Computed values

BaThTe<sub>3</sub> (space group Pnma, #62) was studied in r2SCANh, where its theoretical energy band gap equals 1.47 eV.

Within HSE06, BaS8 (space group C2) is found to have a theoretical energy band gap of 3.07 eV.

Within HSE06, ScNb3O6 (space group P6322) is found to have a theoretical energy band gap of 1.93 eV.

aluminum arsenate (AlAsO<sub>4</sub>) (space group P3<sub>2</sub>21, #154) was studied in r²SCAN, where its theoretical energy band gap equals 5.02 eV.

Cs2InSe2I (space group I-4m2) was studied in HSE06, where its theoretical energy band gap equals 2.29 eV.

Within HSE06, zirconium germanate (ZrGeO<sub>4</sub>) (space group Cmmm, #65) is found to have a theoretical energy band gap of 3.07 eV.

InGaTe<sub>2</sub> (space group R3m, #160) was studied in HSE06+D3, where its theoretical energy band gap equals 0.58 eV.

Within HSE06, Zn2Mn2GeO8 (space group C2/m) is found to have a theoretical energy band gap of 2.58 eV.

Within r2SCAN+rVV10, BaCeSb<sub>2</sub> (space group R-3m, #166) is found to have a theoretical energy band gap of 0.45 eV.

Within r²SCAN, BaN<sub>4</sub> (space group Pnma, #62) is found to have a theoretical energy band gap of 0.00 eV.

Within an optimally tuned hybrid with spin-orbit coupling, InAlSe<sub>3</sub> (space group Cmc2<sub>1</sub>, #36) is found to have a theoretical energy band gap of 2.15 eV.

Within HSE06, Hg<sub>2</sub>SnSe<sub>4</sub> (space group P2<sub>1</sub>2<sub>1</sub>2<sub>1</sub>, #19) is found to have a theoretical energy band gap of 0.93 eV.

Hg<sub>3</sub>SnTe<sub>2</sub>F<sub>6</sub> (space group P-3m1, #164) was studied in HSE06+D3, where its theoretical energy band gap equals 3.46 eV.

Within r²SCAN, Zn3BeS4 (space group P63mc) is found to have a theoretical energy band gap of 3.40 eV.

Within r2SCANh, Bi<sub>3</sub>NbO<sub>7</sub> (space group C222<sub>1</sub>, #20) is found to have a theoretical energy band gap of 3.00 eV.

GeSi<sub>2</sub>As (space group R-3m, #166) was studied in HSE06, where its theoretical energy band gap equals 0.64 eV.